Computed values

Task: estimate the r²SCAN+rVV10 result for orthorhombic CdPaI2F6 (space group #65).
Answer: fraction of daylight transmitted by a 10-nm-thick film 86 %

Q: What does r²SCAN shifted to the HSE06 gap give for K2Os(OH)6 (space group P-1)?
A: The calculated absorption threshold measured from the band-gap energy is 0.12 eV, the photon energy at which the direct absorption coefficient reaches 10 μm⁻¹ is 3.53 eV, the direct absorption coefficient at 589 nm is 0.00 per μm and the ideal PCE at 0.5 μm absorber thickness (direct transitions only) is 8.3 %.

Q: What does HSE06 + SOC give for tetragonal CuHg2BSe4 (space group #82)?
A: The intrinsic carrier density at 300 K is 1.4e+13 per cm³, the intrinsic carrier density at 600 K is 2.4e+16 per cm³ and the intrinsic carrier density at 900 K is 4.2e+17 per cm³.

Task: estimate the r²SCAN with HSE06 band edges result for a native O interstitial (O_i) in ferroelectric LiTaO3 (space group #161) (in the growth that favours it most).
Answer: formation energy (charge +4, Fermi level at VBM) -1.24 eV, formation energy (charge +3, Fermi level at VBM) -0.90 eV and formation energy (charge +2, Fermi level at VBM) -0.04 eV